r2SCAN with HSE06 band edges run on CdSO4·H2O (space group P21/c), In on Cd's site finished: ZPL position for hole capture by a center of charge -1 = 4.12 eV, lattice reorganization energy λ (h⁺ capture, initial q = -1) = 1.62 eV, avg. phonon energy (h⁺ capture at q = -1) = 67 meV, lower bound on the HR factor for hole capture at charge -1 = 24.2, classical activation barrier to radiationless hole capture at a centre of charge -1 = 0.97 eV, peak emission energy E_em for hole capture at charge -1 (if radiative) = 2.50 eV
DFT (r2SCAN) run on orthorhombic yttrium copper oxide Y2Cu2O5 (space group Pnma), neutral vacancy on the Y sublattice (V(Y)), Y-rich finished: formation energy E_f = 12.1 eV
DFT (r2SCAN) run on monoclinic barium yttrium platinum oxide Ba4YPt3O12 (20-1) (space group C2/m), terminated by Y over Ba and, on the other side, terminated by Ba over 3 O finished: surface energy averaged over both terminations = 1.11 J/m^2, isotropic part of the mean tensile surface stress = 0.7 N/m
hybrid DFT (HSE06) run on tetragonal Mg2SnGeP4 (001) (space group I-4), terminated by a half layer of P over MgGe, from the bulk band edges finished: VBM depth below vacuum = 6.0 eV
r2SCAN+rVV10 run on cubic potassium plutonium bromide KPu3Br8 (space group Pm-3m) finished: volume per atom = 32 Å³ per atom
r2SCAN+U run on monoclinic yttrium cobalt oxide YCo3O6 (010) (space group C2/m), terminated by CoO2 over YCoO2, from the bulk band edges finished: conduction band minimum below the vacuum level = 3.8 eV
r2SCAN with HSE06 band edges run on Li2CdSiS4 (space group Pmn21), Si on Li's site finished: ZPL energy for electron capture by the +3 charge state = 2.05 eV, reorganization energy for electron capture by the q = +3 defect = 0.87 eV, average phonon energy ⟨ħω⟩ for electron trapping at a defect of charge +3 = 22 meV, lower bound on the Huang–Rhys factor S for electron capture in charge state +3 = 39.8, classical activation energy for non-radiative electron capture by a centre of charge +3 = 0.40 eV, PL band maximum ħω_max for radiative capture of a CBM electron in charge state +3 = 1.18 eV
DFT (r2SCAN) run on tetragonal strontium calcium gallium nitride SrCaGa2N2 (110) (space group P4mm), terminated by SrCaGa2N2 over SrCaGa2N2 finished: Δz of surface Sr (positive away from the slab center) = 0.15 angstrom, Δz of surface Ca (positive away from the slab center) = -0.20 angstrom
DFT (r2SCAN) run on trigonal magnesium iridium antimonide Mg2Ir3Sb (space group P-3m1) finished: Fermi-level density of states g(E_F) in the presence of SOC = 0.29 per eV per atom
r2SCAN with HSE06 band edges run on monoclinic Sr2Ge3O8 (space group C2/m), vacancy on the Ge sublattice (V(Ge)), Wyckoff site 4h, x = 0, y = 0.26, z = 0.5 finished: transition level (-3/-4) above E_v = 3.18 eV, transition level (-3/-4) below E_c = 1.48 eV
r2SCAN+U run on inverse spinel MgFe2O4 (110) (space group Imma), terminated by a half layer of Fe over MgFeO4 finished: Δz of surface Fe (positive away from the slab center) = -0.78 angstrom
DFT (r2SCAN) run on θ-Al2O3 (100) (space group C2/m), terminated by O over AlO finished: Δz of surface O (positive away from the slab center) = -0.05 angstrom
hybrid DFT (HSE06) run on Ca2SbF (space group Cmce), (010) surface, ending in F over Ca, from the bulk band edges finished: conduction band minimum below the vacuum level = 1.5 eV
hybrid DFT (HSE06) run on zinc-blende InP (space group F-43m), C on P's site next to Mg on In's site (remark: the host may rearrange around C_P–Mg_In(+2); shallow levels aren't counted) finished: max. stable charge state = 2 e
DFT (r2SCAN) run on hexagonal terbium manganese gallium silicide Tb3Mn3Ga2Si (10-10) (space group P-62m), terminated by Tb over Ga and Mn finished: surface energy averaged over both terminations = 1.55 J/m^2, isotropic part of the mean tensile surface stress = 1.4 N/m
r2SCAN+rVV10 with HSE06 band edges run on trigonal Se (space group P3121), Se vacancy (remark: From another starting structure this defect rearranged the whole cell, so a lower form exists, its energies are upper limits, and its levels may be wrong) finished: donor level (+1/0) above E_v = 0.21 eV, donor level (+1/0) below E_c = 1.36 eV, acceptor level (0/-1) above E_v = 0.51 eV, acceptor level (0/-1) below E_c = 1.06 eV, double acceptor level (-1/-2) above E_v = 1.04 eV, double acceptor level (-1/-2) below E_c = 0.53 eV